* α-cristobalite SiO2(101) with 4.9 single silanols per nm², reaction O-SnCl3* + NH3 → O-SnCl2(NH2)* + HCl (co-reactant's ligand exchange; following O-H* + SnCl4 → O-SnCl3* + HCl; the grafted Sn is bonded to one O of the surface), 1.63 nm² cell: RPBE//r²SCAN+rVV10 (remark: not checked against measurements) initial-state adsorption energy ΔE<sub>ads</sub> (negative if energetically favourable) -0.97 eV, reaction energy with reactants and products at infinite separation 0.33 eV, energy of the separated products relative to the separated reactants for the best site identified 0.32 eV, reaction energy ΔE<sub>r</sub> before product desorption, referenced to the separated reactants 0.21 eV, energy change on desorption of the product molecule (adsorbed → gas) 0.13 eV